DFT (PBEsol) gives the ordered Ta0.5Nb0.5Tc(110) surface (#225) (4.5 Å film) a work function of 4.7 eV.
DFT-LDA gives a nanosheet of CdCl2-type cadmium(II) bromide (#166) (3 layers) an electron affinity of 4.4 eV.
r2SCAN meta-GGA predicts that the orthorhombic lead difluoride(010) surface (5.8 Å film) has a mean distance to the nearest neighbour of 2.375 Å, a distance between the film's outermost nuclei of 3.853 Å and a shortest distance between two atoms of 2.293 Å.
DFT (PBEsol) gives the (001) surface of Co2SbAsSe2 (P21) (5.8 Å film) a work function of 4.5 eV.
DFT (PBEsol) predicts that a neutral P vacancy (next to 4 Ga) in Ga2AlP2Sb (Imm2) (under -2.25% of biaxial strain in the (001) plane ({001} on the underlying tetragonal axes), 30-atom cell, from the pure elements) has a formation energy of 2.8 eV.
PBE+D3(BJ) gives a nanosheet of vanadium disulfide (VS2) (#164) (1 layer) a formation energy of -0.9 eV/atom.
rev-vdW-DF2 predicts that ZrSSe (#186) (remark: doubtful) has a density of states within about 0.4 eV of the Fermi level of 0.262 states/eV per atom.
DFT (PBE) predicts that V2HfH4 (#88) has a volume of 8 Å³/atom.
Experiment gives TiO2 (rutile, P42/mnm) a mean surface energy of 2.2 J/m² (calorimetry). SevenNet-0 (machine-learned potential) predicts that the titania-II(001) surface (7.4 Å film) has a surface energy of 1.0 J/m2.
PW91 predicts that the (11-20) surface of MoP (P-6m2) (8.1 Å film) has a work function of 4.6 eV.
r2SCAN meta-GGA gives a neutral vacancy on the titanium sublattice in B2 RuTi (32-atom cell, Ti-rich) (remark: doubtful: it includes the strain energy of another functional's geometry) a formation energy of 4.3 eV.
DFT-LDA predicts that a sheet of Sb2SeS2 has an energy of mixing from Sb2S3 and Sb2Se3 as such sheets of 2.926 meV/atom.
DFT-LDA gives PbSnGeSi (#25) a mean distance from Pb to its 4 nearest neighbours of 2.766 Å.
DFT (PBE) gives ordered Ga0.5Al0.5P (#26) a formation energy of -0.5 eV/atom.
DFT (PBEsol) gives a (11-20) slab of HfSe (about 9 Å thick, with O for the outermost Se) a mean distance to the nearest neighbour of 2.389 Å, a height between the outermost atoms of 8.571 Å and a distance from a replaced site to the nearest atom of the rest of the film of 1.980 Å.
As measured, SnO2 (P42/mnm) has an electron affinity of 4.8 eV. PBEsol+D3(BJ) gives the rutile stannic oxide(001) surface (#136) (8.0 Å film) an electron affinity of 5.9 eV.
Experiment gives bulk GeO2 (rutile, P42/mnm) a band gap of 4.6 eV. DFT (PBE) predicts that the alpha-PbO2-type germanium oxide(010) surface (10.8 Å film) has a calculated band gap of 1.3 eV.
DFT (PBE) gives ordered Sn0.5Ge0.5Se0.5Te0.5 (#99) (remark: doubtful: the gap is so narrow that the bands may be crossed or inverted) a calculated band gap of 0.1 eV.
DFT (PBE) predicts that CoTiSi (#157) has a density of states within about 0.4 eV of the Fermi level of 0.735 states/eV per atom.
PET-OMat-S (machine-learned potential) predicts that bismuth antimonide (BiSb) (#11) has a volume of 35 Å³/atom.
DFT (PBEsol) gives Al5GaAs6 (#156) a lattice constant a of 4.011 Å and a lattice constant c of 19.79 Å.
PBE+D3(BJ) predicts that neutral copper at an interstitial site in MoTaS2Se2 (#187) (24-atom cell, from the pure elements) has a formation energy of 0.1 eV.
r2SCAN+rVV10 predicts that bismuth replacing tellurium (site 2 of 4) in Sn4PbSeTe4 (#42) (1 in 12) (remark: doubtful: the moment doesn't fit the electron count, so bands are partly filled on this k-mesh) has a net spin moment of the cell of 0.539 μB and a largest spin moment on one atom of 0.120 μB.
DFT-LDA gives boron replacing silicon in silicon dioxide (SiO2) (#82) (1 in 12) (remark: doubtful: it includes the strain energy of another functional's geometry) a substitution energy of 3.5 eV.